PBEsol predicts that a (10-10) film of Sc6MnAs2 (about 12 Å thick (on the ordered crystal's own axes), with La for the outermost Sc) has a density of states within about 0.2 eV of the Fermi level of 0.819 states/eV per atom, a spin polarisation near the Fermi level of 8.19 % and a largest spin moment on one atom of 0.075 μB.
PBEsol predicts that CsCl-type AlY has a formation energy of -0.44 eV per atom.
BEEF-vdW gives Nb substituting for Co in VCo3 (Pm-3m) (4.17% Nb) a density of states within about 0.4 eV of the Fermi level of 1.127 states/eV per atom.
r²SCAN+rVV10 predicts that the (100) surface of BaCaZnP2 (Cmc21) (4.2 Å film) has a surface energy of 0.89 J/m².
HSE06 gives the (1 1 0) surface of orthorhombic Mo1 Si4 Ti3 (Cmc21) (film 11.7 angstroms in thickness) (remark: doubtful: it includes the strain energy of another functional's geometry) a surface energy of 2.21 J/m².
r2SCAN gives a neutral Mg vacancy (V_{Mg}) in tetragonal ordered Mg0.5Hg0.5S (I-42d) (40-atom host supercell) a mean outward shift of the defect site's first shell of neighbours of -0.077 Å and a largest shift of a host atom of 0.144 Å.
r²SCAN+D3(BJ)-ATM gives the (1 0 1) surface of tetragonal Ge1 Sb2 Ti5 (I4/mcm) (film 4.6 angstroms in thickness) (remark: doubtful: it includes the strain energy of another functional's geometry) a surface energy of 1.62 J/m².
HSE06 gives triclinic ordered LiAl0.5Ga0.5Se0.5Te1.5 (P1) a formation energy of -0.88 eV per atom.
HSE06 gives ZrTiSi2Te2 (P4mm) (remark: doubtful: it relaxed to a cell whose proportions differ from the given one's by over 8%) a volume of 21.7 Å³ per atom.
vdW-DF2 gives orthorhombic Cd1 Cs1 Cu1 Se2 (Cmme) a formation energy of -0.78 eV per atom.
PBEsol predicts that Li4LaSb3O8 (I4mm) has a formation energy of -1.84 eV per atom.
HISS gives In replacing Pd (In_{Pd}) in rhombohedral Al3 Ge1 Pd3 Pt1 (R3) (1 in every 12 substituted) a density of states within about 0.4 eV of the Fermi level of 0.244 states/eV per atom.
PBEsol predicts that L11 AuCu has a theoretical band gap of 0.00 eV.
HISS predicts that the (0 0 1) surface of monoclinic MnGeO3 (film 7.7 angstroms in thickness) (remark: not the ground state) has a largest spin moment on one atom of 4.449 μB.
PBEsol gives cubic Ni3 Sb1 (Pm-3m) a density of states within about 0.2 eV of the Fermi level of 0.892 states/eV per atom and a mean Fermi velocity of 2.720 10⁵ m/s.
HSE06 gives the (1 1 0) surface of tetragonal Al5 Fe4 Ir1 (P4/mmm) (film 4.1 angstroms in thickness) (remark: doubtful: it includes the strain energy of another functional's geometry) a surface energy of 1.10 J/m².